First-principles data

1. Al on Ti's site in a stack of monoclinic ZrO2(010) between TiN(001) electrodes with 5.5 more O per nm², 1.0 Å from the electrode's outer plane at interface 1, at a site bonded to 5 N + 1 O, 9.2×10¹³ per cm²: DFT (r2SCAN) (remark: one site in one model; the defect moves or rebonds away from this site; only its sign was checked against measurements) electron Schottky barrier shift (positive if the effective work function rises) -0.06 eV
2. Al_3/α-Al$_2$O$_3$(0001) (clean surface), lowest-energy structure found, unreacted with the surface: DFT-PBEsol (remark: the same calculation in r2SCAN+rVV10 missed its lab check) binding energy per atom relative to isolated adatoms (positive = bound) 0.30 eV, energy required to detach a single atom from the cluster onto the bare surface as an isolated adatom 0.79 eV, energy per atom relative to the bulk metal 0.77 eV, E$_b$ = (E$_{slab}$ + n E$_{atom}$ − E$_{cluster}$/slab)/n 3.04 eV
3. perovskite modification of NaTaO$_3$, single-domain (001) film, -2% biaxial epitaxial strain, Pnma, a$_{pc}$ ≤ b$_{pc}$, at 0 K and constant strain: DFT (LDA) (remark: the same calculation in r2SCAN+rVV10 missed its lab check; a very soft mode makes the permittivity uncertain normal to the film; functionals disagree over twofold along one direction; the soft mode is very sensitive to the pseudopotentials) smallest eigenvalue of the static dielectric tensor 62.6, intermediate principal static dielectric constant 67.2, largest principal zero-frequency dielectric constant 408
4. amorphous In-Zn oxide (In:Zn = 1:3), Zn atom (neighbours O at 1.95, 1.98 and 2.01 Å; nearest metal Zn at 2.88 Å; 1.91 Å from the defect) with the most spin in its sphere at an O vacancy (charge +1; the missing O was bonded to 4 Zn; nearest metals Zn at 1.9 Å, Zn at 2.1 Å, Zn at 2.3 Å, Zn at 2.4 Å and Zn at 3.4 Å): LAK on r2SCAN geometries (remark: a learned potential made the glass; the structure isn't a minimum in HSE06; it may ionize in a larger cell; this form is never the stable one in HSE06) s-projected atomic spin population (PAW sphere) 0.062 electrons, n$_p$↑ − n$_p$↓ within the atomic PAW sphere 0.052 electrons, atomic d spin population ρ$_d$ within the PAW radius -0.004 electrons
5. a-Al$_2$O$_3$/bixbyite In$_2$O$_3$(001), added F atom (bonded to 2 In at 2.10 to 2.38 Å with an angle of 100°; 0.3 Å into the bixbyite In2O3 from the interface) at an O vacancy with added 2 F (charge 0; 0.8 Å into the amorphous Al2O3 from the interface) in a stack: PBEsol ΔSCF on HSE06 geometries (remark: atoms' shifts narrowly missed their lab check; one small model of the interface; includes a wider rearrangement of the stack) core-level F 1s binding energy (from the valence band maximum of bixbyite In2O3, calibrated to one measured line) 682.27 eV
6. V_O in a-In-Ga-O (In:Ga = 1:1), E$_F$ at the CBM, referenced to ½O$_2$: HISS (remark: a learned potential made the glass; not checked against measurements) standard deviation across samples of the minimum formation energy plus long-range diffusion barrier, charge +2 0.28 eV
7. amorphous indium gallium oxide with an atomic In:Ga ratio of 1:2, In atom (bonded to 5 O; 3.64 Å from the defect) at an O vacancy holding one H (charge +1; as H on metal; the missing O was bonded to 4 In; nearest metals In at 2.1 Å, In at 2.2 Å, In at 2.3 Å, Ga at 3.3 Å and In at 3.6 Å): DFT (r2SCAN) (remark: such values missed their lab check, which had only other elements; a learned potential made the glass) ¹¹⁵In C_Q 117 MHz, asymmetry parameter η of the electric field gradient tensor 0.84
8. α-In$_2$Se$_3$-type Ga$_2$S$_3$ monolayer, biaxially strained by +4%, homogeneous polarization reversal with the lattice clamped: r2SCAN+rVV10 (remark: not checked against measurements) switching barrier 22.39 meV per 5-atom cell
9. Ni(PF$_3$)$_4$_ads → Ni(PF$_3$)$_3$_ads + PF$_3$_ads on the Ni/Si-terminated (111) face of NiSi (areal density of preadsorbed Si = 13.0 nm⁻²), 1.54 nm² surface supercell: harmonic transition-state theory on r2SCAN+rVV10//rev-vdW-DF2 (remark: the same calculation in rev-vdW-DF2 missed its lab check on clean surfaces' barriers; the surface itself rearranges; the search may have missed a lower arrangement of the layer) log₁₀ of the forward rate constant k$_f$ (s⁻¹) at 200 °C 4.0, log₁₀ of the forward rate constant k$_f$ (s⁻¹) at 300 °C 5.5, log₁₀ of the forward rate constant k$_f$ (s⁻¹) at 400 °C 6.6, log10 of the site-normalized backward rate constant in s⁻¹ at unit coverages, 300 °C 1.4, log10 γ at 300 °C, γ = reaction probability per gas-surface collision -7.1
10. gas-phase protonolysis TS for TaF$_5$ + HCl → TaClF$_4$ + HF, along the singlet reaction coordinate: ωB97X-D3(BJ) length of the forming H–F bond 1.20 Å, forming-bond H-F Mayer BO 0.39
11. 6-cation-layer rutile (P42/mnm) TiO$_2$(110) slab in vacuum, 2-by-1 cell, both faces clean: one-shot HSE06 on r2SCAN+rVV10 orbitals and geometries (remark: not checked against measurements; one-shot gaps come out too wide in this compound; the k-mesh can miss a band edge) electron affinity referenced to the mean vacuum level of the two surfaces 4.35 eV, computed electronic band gap (counting any surface states) 3.96 eV
12. Si(100)-(2×1):H,NH$_2$ with one of each on every dimer and all NH$_2$ along the same edge of the row, surface Si atom (bonded to 4 Si; 2.9 Å below the surface's top heavy atom; one of 8 alike): r2SCAN on r2SCAN+rVV10 geometries Si Bader charge (ground state) -0.04 e, Bader atomic charge q(Si) in the core-hole final state, hole charge counted -1.51 e, initial-state ΔBE(Si 2p3/2) range across like atoms (max − min) 0.18 eV
13. the reaction N2H4* → NH2NH* + H* on Mo(110) precovered with 1.7 PhEt per nm², 1.75 nm² cell, PhEt: ethylbenzene: rev-vdW-DF2 (remark: the search may have missed a lower arrangement of the layer) N-H bond length in the transition state (breaking bond) 1.39 Å, magnitude of the imaginary frequency at the transition state in the rigid-slab approximation 1326 cm-1, net adsorbate charge at the transition state from Bader analysis -0.42 e, zero-point vibrational energy correction to the forward reaction barrier -0.21 eV
14. missing oxygen atom in amorphous In-Ga-Zn oxide with In, Ga and Zn in the atomic ratio 1:1:4: HSE06 (relaxed in HSE06) (remark: a learned potential made the glass; not checked against measurements; the RPA puts such levels lower in energy) standard deviation over samples of the +2/0 occupancy level, each charge at its most stable site 0.16 eV
15. amorphous indium zinc oxide with an atomic In:Zn ratio of 1:1, O atom (of a hydroxyl; neighbours Zn at 2.02 Å (which has 4 O), In at 2.19 Å (6 O); H at 0.993 Å; 0.99 Å from the defect) at interstitial H (charge -1; as a hydroxyl; nearest metals Zn at 2.5 Å, Zn at 2.5 Å, Zn at 2.6 Å, In at 2.6 Å and In at 2.6 Å): DFT (r2SCAN) (remark: not checked against measurements; a learned potential made the glass; metals trap two of the electrons, and in HSE06 such forms are almost never as stable as charge +1; without the cell's charged background, about 0.2 eV higher per unit of positive charge; with the core hole its sign may differ) initial-state ΔBE(O 1s) vs. the O mean in the defect-free film -0.11 eV, initial-state O 1s core-level binding energy shift relative to the same atom in the defect-free structure -0.21 eV
16. EI fragmentation RuH(PF$_3$)$_3$ + e⁻ → [PF$_3$]⁺ + RuH(PF$_3$)$_2$ + 2e⁻ (gas phase): ωB97M-V//ωB97X-D3(BJ) (remark: not checked against measurements) thermodynamic energy threshold E$_{thr}$ at 0 K 13.01 eV
17. bixbyite indium oxide, Cu dopant on an In site, indium site of S$_6$ point symmetry, charge q = +2, scattering from mobile carriers omitted, [defect] = 1 × 10²⁶ m⁻³: r2SCAN + T-matrix and Boltzmann transport (remark: this method missed its lab check on dopants that give free carriers; the defect's scattering is probably a little low; sensitive to a small gap between the defect's levels) κ$_{ph}$ at 300 K for a 20 nm phonon-boundary scattering length 3.49 W/(m·K), κ$_{ph}$ at 300 K for a 100 nm phonon-boundary scattering length 5.76 W/(m·K), κ$_{ph}$ at 300 K for a 1000 nm phonon-boundary scattering length 9.65 W/(m·K)
18. glassy InGaZnO$_4$, O atom (neighbours Ga at 1.96 Å (which has 5 O), Ga at 2.07 Å (5 O), In at 2.21 Å (5 O), In at 2.22 Å (6 O); 3.74 Å from the defect) at interstitial H (charge -1; as H on metal; nearest metals Ga at 1.7 Å, Zn at 1.8 Å, Ga at 2.9 Å, Zn at 2.9 Å and Ga at 3.2 Å): r2SCAN ΔSCF (remark: not checked against measurements; a learned potential made the glass; usually not the lowest form at this charge; without the cell's charged background, about 0.2 eV higher per unit of positive charge) oxygen 1s core-level binding energy minus its mean value in the film without defects -0.12 eV
19. interstitial H at the interfaces of Si$_3$N$_4$ on both polar surfaces of Al$_{0.25}$Ga$_{0.75}$N, 5.8 Å into Al$_{0.25}$Ga$_{0.75}$N from interface 2, N face (000$\bar{1}$) of Al$_{0.25}$Ga$_{0.75}$N against Si$_3$N$_4$, bonded to 1 N at charge +1 and to 3 Al at charge -1: hybrid DFT (HSE06) (remark: one site in one model; a metastable level; the H stays a proton, with its electrons on the stack's own atoms; its depth differs with its charge; this method missed its lab check; includes rebonding) vertical CTL from q = -1 to q = 0 with respect to the Al$_{0.25}$Ga$_{0.75}$N VBM 0.78 eV, E$_{rel}$ (q: -1 → 0, after the vertical transition) 1.08 eV, total mass-weighted displacement, 0/-1 5.8 amu^½ Å
20. the gas-phase dissociation CBr3I → CBr2I + Br: CCSD(T)//ωB97X-D3(BJ) (remark: not checked against measurements) bond strength (BDE, 0 K) 2.22 eV
21. a-Si$_3$N$_4$ surface bearing 4.3 NH$_2$ groups and 4.3 NH groups per nm², reaction [C5H7O2]* + Ru(PhEt)(Et-chd) → [C5H7O2]Ru(PhEt)* + Et-chd (Ru(PhEt)(Et-chd) = (1-ethyl-1,4-cyclohexadiene)(ethylbenzene)ruthenium) at a full inhibitor layer of acetylacetone (enol) (bound by Hacac + NH2* → C5H7O2* + NH3; 3.4 per nm²), less one molecule per cell,, 1.16 nm² surface unit cell: HSE06-D3(BJ)//r2SCAN+rVV10 (remark: not checked against measurements; its edge-sharing tetrahedra may be unusually reactive; one patch of a glass that a learned potential made; the slab has a lower form) ΔE$_r$ for non-interacting reactants going to non-interacting products 2.29 eV
22. the gas-phase reaction AsEt3 + HF → AsEt2F + C2H6: r2SCAN-D4//PBE0-D3(BJ) reaction enthalpy change, ΔH$_{rxn}$ (298 K) -59.6 kJ mol⁻¹
23. Nb-for-Si substitution in the Mo(110)/a-SiO$_2$/Mo(110) stack (excess O: 1.8 nm⁻²), 2.6 Å from the electrode surface plane at interface 1, coordinated by 4 O, 8.9×10¹³ cm⁻²: DFT-PBEsol (remark: one site in one model) number of electrons the electrode gains from the defect, from Bader analysis -0.23, Bader charge of the Nb atom 1.99 e
24. SiO2 on 4H-SiC(11-20), model's 2 Si atoms bonded to three C and one H in the 4H-SiC in a stack: PBEsol on HSE06 geometries (remark: atoms' shifts narrowly missed their lab check; one small model of the interface; the frozen core made Si's shifts 12% too large in test molecules) mean initial-state Si 2p binding-energy shift (relative to the mean line inside the 4H-SiC) -0.49 eV, lowest initial-state Si 2p binding-energy shift (relative to the mean line inside the 4H-SiC) -0.54 eV, highest initial-state Si 2p binding-energy shift (relative to the mean line inside the 4H-SiC) -0.45 eV
25. alpha-niobium dioxide in I4$_1$/a, S dopant on an O site, site 16f, 3 × Nb, mean distance 2.04 Å, growth optimized for incorporation, Δμ(S) = -1.34 eV, Δμ(O) = -3.52 eV vs. elemental references: r2SCAN with HSE06 band edges (remark: a lower state may be missing; not converged with the cell's size; not checked against measurements) energy of formation for net charge 0 with the electron chemical potential at the VBM 2.19 eV
26. free-standing (111) slab of polar orthorhombic (Pca21) ZrO$_2$ with 3 cation layers, polar axis [001], positive face: F⁻ added, negative face: O → F, 1 each per 46 Å²: one-shot HSE06 on r2SCAN+rVV10 orbitals and geometries (remark: not checked against measurements) γ$_{surf}$ (mean of both faces, relative to the crystal and free HF and H2O at 0 K) 0.73 J/m^2, relative energy (references: monoclinic P21/c bulk, free HF and free H$_2$O, 0 K) 409.4 meV per cation, bulk energy of the parent phase with respect to monoclinic P21/c bulk 62.4 meV per cation, surface charge-pair formation energy E$_f$ with respect to the clean film (per pair, HF in, H$_2$O out, favorable if negative) -2.648 eV, ionisation energy change ΔIE from the bare film (bulk band-edge reference, two-face average) 0.12 eV
27. molecular O$_2$ at an interstitial site in a-Ga-Zn-O (Ga:Zn atomic ratio 1:2), at a void-edge site hosting molecular O$_2$ (S = 1) at q = 0, one O coordinated to Zn at 2.48 Å and the other to no metal: DD-PBE0 (remark: a learned potential made the glass; not checked against measurements, and a related check on crystals missed; one site in one model; includes a lasting rearrangement of the glass) effective electron correlation energy (U) 0.03 eV
28. cleavage of the Si–O bond by H$_3$PO$_4$ in water for the SiF$_3$-OSi(OH)$_3$ cluster model of SiO$_2$, plus 3 explicit H2O, etchant conc. 1 M, proceeding associatively: r2SCAN-D4/SMD//B3LYP-D4 (remark: this method missed its lab check; in ωB97M-V/SMD it lies below a neighboring minimum, so is no barrier from that side) free energy of the third activated complex (H transfer) relative to the sum of the individual reactant free energies at 25 °C 10.2 kJ mol⁻¹
29. gallium nitride, N-B pair (N$_\text{i}$–B$_\text{Ga}$), minimum-energy configuration at every charge state: DD-r2SCAN (remark: not checked against measurements) P$_{min}$ (q = 0), lowest principal value of the elastic dipole tensor P$_{ij}$ (P > 0 for expansion) -10.4 eV, intermediate eigenvalue of the elastic dipole tensor in charge state 0 (positive for lattice expansion) -7.6 eV, highest principal component of the elastic dipole tensor, P$_{max}$ (charge state 0, positive for expansion of the host) 12.2 eV
30. GeH$_2$(NiPr$_2$) + H⁻ channel of DEA to gaseous GeH$_3$(NiPr$_2$): ωB97M-V//ωB97X-D3(BJ) (remark: not checked against measurements) thermodynamic energy threshold E$_{thr}$ at 0 K 2.55 eV
31. gaseous Mo(MeCp), name: (methylcyclopentadienyl)molybdenum: ωB97M-V//ωB97X-D3(BJ) positive-ion energy change on relaxing from the neutral's geometry -0.47 eV, energy change on structural relaxation of the anion after vertical electron attachment -0.16 eV
32. C in the core of the Σ13 (510)[001] STGB in FCC Cu, 1.02 solute atoms/nm²: RPBE (remark: the same calculation in r2SCAN missed its lab check) minimum segregation energy over all sites, relative to the most stable bulk Cu site (negative if bound) -0.75 eV